Simulation summary

| formula | space group | functional | remark | energy relative to the composition-weighted average of CdAl2O4 and ZnAl2O4 in their Fd-3m forms [meV/atom] |
|---|---|---|---|---|
| ZnCdAl4O8 | F-43m | WC | doubtful: it includes the strain energy of another functional's geometry | 15.88 |